Computed values

Mg2ZnP2 [P3m1] by r2SCAN+SOC => undoped Seebeck coefficient with scattering by density of states (900 K) -422 μV/K
La3AgGeS7 [P63], free carriers (electrons) by r2SCAN+SOC => highest power factor over relaxation time (300 K) 7.5 ×10¹⁰ W/(m K² s), highest power factor over relaxation time (600 K) 16 ×10¹⁰ W/(m K² s), highest power factor over relaxation time (900 K) 20 ×10¹⁰ W/(m K² s)
YAgP2S6 [P-31c] by r2SCAN and r2SCAN+rVV10 => static dielectric constant 9.4
SrGaGe [P63/mmc] by r2SCAN => phonon-limited resistivity at 300 K 110.0 μΩ cm
Ba6Te5Se [C2/m], electrons by r2SCAN+SOC => Seebeck coefficient at 600 K (doping 1e+18 per cm³) -579 μV/K, Seebeck coefficient at 600 K (doping 1e+19 per cm³) -382 μV/K, Seebeck coefficient at 600 K (doping 1e+20 per cm³) -192 μV/K, Seebeck coefficient at 600 K (doping 1e+21 per cm³) -55 μV/K
CaZnAs [C2/m], free carriers (electrons) by HSE06+SOC => Seebeck coefficient at 600 K (doping 1e+18 per cm³) -538 μV/K, Seebeck coefficient at 600 K (doping 1e+19 per cm³) -344 μV/K, Seebeck coefficient at 600 K (doping 1e+20 per cm³) -180 μV/K, Seebeck coefficient at 600 K (doping 1e+21 per cm³) -112 μV/K
CaAlAsO [P63mc] by r2SCAN => refractive indices for light polarised (across c) 2.527, refractive indices for light polarised (along c) 2.148
NdZnAsO [P4/nmm], at 300 K by r2SCAN => lattice thermal conductivity within one 100 nm grain (a) 5.7 W/(m K), lattice thermal conductivity within one 100 nm grain (b) 5.7 W/(m K), lattice thermal conductivity within one 100 nm grain (c) 1.5 W/(m K)
Y2GeO5 [Pnma], free carriers (electrons) by HSE06+SOC => Seebeck coefficient at 600 K (doping 1e+18 per cm³) -485 μV/K, Seebeck coefficient at 600 K (doping 1e+19 per cm³) -290 μV/K, Seebeck coefficient at 600 K (doping 1e+20 per cm³) -119 μV/K
ZnPdScO4 [C2/c], at 300 K by r2SCAN => median free path (heat carriers) 150 nm, median speed (heat carriers) 3.1 km/s, median lifetime (heat carriers) 38 ps
Mn2(PO4)Cl [Pna21] by r2SCAN+U and HSE06 => largest shear thickness coupling k2 6.3 %, largest clamped film e31f 0.58 C/m², largest harvesting figure 4.3 GPa
CaAl2Si2-type BaCd2As2 [P-3m1] by r2SCAN+rVV10 => isochoric specific heat at 298 K 0.237 J/(g K)